Calculated properties

Formula & Space group & Case & Functional & Result \\
\hline
Al9 Nb1 Ti2 & Immm, no. 71 & (001) slab, 17.2 Å film & PBEsol & calculated energy gap 0.00 eV \\
Nb3MoN4 & P-6m2 & neutral N vacancy (next to 3 Mo and 3 Nb), 32-atom cell & r²SCAN & average DOS within approximately ±0.4 eV of the Fermi level 0.332 states/eV per atom \\
Cu2 Ge1 Hg1 S1 Se3 & Cm, no. 8 & - & r²SCAN & cell parameter a 8.079 Å; unit-cell parameter b 8.105 Å; length of lattice vector c 6.765 Å; theoretical density 6.218 g/cc; mean nearest-neighbour distance 2.362 Å; β (conventional cell) 126.2 degrees \\
Pt4Si & P4/nmm & neutral Pt vacancy (12-fold site), 40-atom cell, Si-rich & PET-OMat-S (machine-learned potential) & defect formation energy 0.44 eV \\